With DFT-PBE, we obtain for B2 AgCd a density of states within about 0.4 eV of the Fermi energy of 0.247 states/eV per atom.
With DFT-PBEsol, we obtain for NiCu₃(112̄0) surface in R3̄m (6.2 Å thick) a γ_surf of 2.12 J m-2.